Simulation summary

With HISS, we obtain for Se on the O site in monoclinic HfO2 (on the O site with 4 Hf neighbours at a mean 2.20 Å, net spin 0 μB at charge +4 and 1 μB at charge +3, in a metastable form at charge +3) (remark: it has rearranged away from the named sites; one charge is never the lowest (negative U); an unsure charge correction; such values missed their lab check) an E_rel (q = +4, from the q = +3 geometry) of 2.38 eV, a Huang–Rhys factor in charge state +4, starting from the geometry of charge state +3 of 55, an effective harmonic phonon energy of the q = +4 potential energy curve in the +4/+3 configuration coordinate diagram of 41 meV, an E_rel (q = +3, from the q = +4 geometry) of 2.15 eV, a Huang–Rhys factor in charge state +3, starting from the geometry of charge state +4 of 72 and an effective harmonic phonon energy of the q = +3 potential energy curve in the +4/+3 configuration coordinate diagram of 27 meV.